DFT results

alpha-V2O5 by r2SCAN+rVV10 => percent change in lattice parameter a per 1% change in volume 0.06, percentage b-axis strain at 1% volumetric strain -0.09, percent c-axis strain at 1% volumetric strain 1.03
CaFe2Si2 [I4/mmm] by r²SCAN => percent change in lattice parameter a per 1% change in volume 0.34, percent c-axis strain at 1% volumetric strain 0.32
tetragonal AgYTe2 [P-421m, #113] by r2SCAN+rVV10 => percent change in lattice parameter a per 1% change in volume 0.33, percent c-axis strain at 1% volumetric strain 0.34
hexagonal HgMg3 [P63/mmc, #194] by r²SCAN => percent change in lattice parameter a per 1% change in volume 0.34, percent c-axis strain at 1% volumetric strain 0.31
tetragonal BiLa2N [P4/nmm, #129] by r2SCAN+rVV10 => percent change in lattice parameter a per 1% change in volume 0.30, percent c-axis strain at 1% volumetric strain 0.40
tetragonal Mo2B [I4/mcm, #140] by r²SCAN => percent change in lattice parameter a per 1% change in volume 0.33, percent c-axis strain at 1% volumetric strain 0.34
orthorhombic ZnSrBaP2 [Cmc21, #36] by r2SCAN+rVV10 => percent change in lattice parameter a per 1% change in volume 0.22, percentage b-axis strain at 1% volumetric strain 0.20, percent c-axis strain at 1% volumetric strain 0.58
monoclinic V4Cu3S8 [Cm, #8] by r²SCAN => percent change in lattice parameter a per 1% change in volume 0.36, percentage b-axis strain at 1% volumetric strain 0.41, percent c-axis strain at 1% volumetric strain 0.28